Simulation summary

Crystal & Symmetry & Method & Mean density of states in a window of roughly ±0.2 eV centred on E$_F$ [states/eV per atom] \\
\hline
TiGeSi & F222 & r²SCAN & 0.337 \\